First-principles data

Q: What does r2SCAN+rVV10 give for tetragonal AcClTe (space group P4/nmm, No. 129)?
A: The distance to the next valence band is 0.00 eV.